Simulation summary

Compound & Space group & System & Functional & Remark & Result \\
\hline
cubic molybdenum & Im$\bar{3}$m, cubic & vacancy-assisted Ca migration, on Mo's site, paired with a vacancy of Mo & r2SCAN & - & Bader charge of Ca in the lowest-energy configuration 1.11 e; local magnetic moment on Ca in the most stable configuration 0 μB; relaxation volume Ω$_{rel}$ of the lowest-energy state 0.9 Å3; shortest Ca-Mo distance in the lowest-energy state 2.76 angstrom \\
wurtzite aluminum nitride & - & $\mathrm{V_{N}}$-$\mathrm{Ca_{Al}}$ complex, charge -2, atom: Ca with 4 N at 2.22 to 2.96 Å and 1 Al at 2.82 Å, part of the defect & r2SCAN & the vacancy's electrons may be shared out unevenly & ground-state Bader charge of Ca 1.27 e \\
cubic tantalum & Im$\bar{3}$m, cubic & point defect $\mathrm{Ca_{Ta}}$ & r2SCAN & - & Bader charge on Ca 1.11 e; Ca magnetic moment 0 μB; defect relaxation volume 8.9 Å3; minimum Ca-Ta distance 2.99 angstrom \\
RuTi & Pm-3m & Ca on Ru's site & r2SCAN & - & Bader charge on Ca 1.03 e; Ca magnetic moment 0 μB; defect relaxation volume 10.9 Å3; minimum Ca-Ti distance 2.76 angstrom; minimum Ca-Ru distance 3.08 angstrom \\
single Ca atom on free-standing monolayer 1H-WSe$_{2}$ with a V_WSe3 vacancy complex (one W and three neighbouring Se, cut from the upper face) & - & where it lands from below & r2SCAN+rVV10 & - & Bader charge on the Ca atom 1.46 e; Hirshfeld moment on Ca 0.00 μB; total magnetization 0.0 μB; minimum Ca–Se distance 2.79 angstrom; minimum Ca–W distance 3.11 angstrom \\
cubic ruthenium aluminide & Pm$\bar{3}$m, cubic & point defect $\mathrm{Ca_{Al}}$ & r2SCAN & - & Bader charge on Ca 1.12 e; Ca magnetic moment 0 μB; defect relaxation volume 10.3 Å3; minimum Ca-Ru distance 2.70 angstrom; minimum Ca-Al distance 3.00 angstrom \\
orthorhombic iridium monosilicide & Pnma, orthorhombic & point defect $\mathrm{Ca_{Si}}$ & r2SCAN & - & Bader charge on Ca 1.26 e; Ca magnetic moment 0 μB; defect relaxation volume 11.8 Å3; minimum Ca-Ir distance 2.67 angstrom; minimum Ca-Si distance 2.88 angstrom \\